Q: What does transition-state theory on HSE06-D3(BJ)//r2SCAN+rVV10 (no better than guessing on published processes) give for the initial uptake of MoOF4 with no inhibitor on amorphous Si<sub>3</sub>N<sub>4</sub> with 4.3 NH<sub>2</sub>/nm² and 4.3 NH/nm² vs amorphous SiO<sub>2</sub> with 4.1 OH/nm² (precursor at 10 Pa) (remark: r2SCAN+rVV10 missed its lab check on sticking probabilities; first steps on ideal surfaces, not a film's selectivity; one patch of a glass that a learned potential made; the slab has a lower form; this approach missed its lab check on selectivity)?
A: The decadic logarithm of the uptake rate ratio r(Si<sub>3</sub>N<sub>4</sub>)/r(SiO<sub>2</sub>) at 250 °C is 0.2, the decadic logarithm of the uptake rate ratio r(Si<sub>3</sub>N<sub>4</sub>)/r(SiO<sub>2</sub>) at 400 °C is 1.0 and the decadic logarithm of the uptake rate ratio r(Si<sub>3</sub>N<sub>4</sub>)/r(SiO<sub>2</sub>) at 550 °C is 1.6.